{"formula": "w-GaN:La with La at 16.7% of cation sites", "case": "(0001) thin film under -2% biaxial strain, one quasirandom Ga₄₀La₈N₄₈ supercell", "xc": "r²SCAN+rVV10", "remark": "not checked against measurements", "longitudinal wave velocity along the c axis at constant electric displacement [km s⁻¹]": 7.00}
{"formula": "w-Ga₀.₇₅Sc₀.₂₅N:Lu with Lu at 16.7% of cation sites", "case": "cell and ions relaxed to zero stress, single Ga₂₈Sc₁₂Lu₈N₄₈ SQS cell", "xc": "r²SCAN+rVV10", "mean Born effective charge of N, ⊥ c [e]": -2.84, "average cc component of the Born effective charge tensor of N [e]": -3.02}
{"formula": "the gas-phase ligand exchange HfF4 + Al(CH3)2Cl → HfClF3 + Al(CH3)2F", "xc": "collision-limit rate theory on ωB97M-V//ωB97X-D3(BJ)", "remark": "not checked against measurements; no saddle was found, and the real rate may be far lower; the pair may be trapped as a complex", "decadic logarithm of an upper limit on the reaction rate constant in cm³ per molecule per second at 100 °C in the high-pressure limit": -9.6, "decadic logarithm of an upper limit on the reaction rate constant in cm³ per molecule per second at 200 °C in the high-pressure limit": -9.6, "decadic logarithm of an upper limit on the reaction rate constant in cm³ per molecule per second at 300 °C in the high-pressure limit": -9.5, "decadic logarithm of an upper limit on the reaction rate constant in cm³ per molecule per second at 400 °C in the high-pressure limit": -9.5}
{"formula": "wurtzite Al0.67Sc0.33N with Zn on 2.08% of the cation sites and Ti on 2.08% of the cation sites", "case": "stress-free, one quasi-random Al30Sc16TiZnN48 cell", "xc": "LDA", "static relative permittivity εr normal to c at constant strain": 10.04, "static dielectric constant parallel to c at constant strain, ε∥^S": 14.70}